{"compound": "tetragonal Zn2AsBr", "space_group": "I-42d, no. 122", "system": "on the lattice of Zn2PBr", "method": "r2SCAN+rVV10", "calculated Eg (direct) [eV]": 1.931}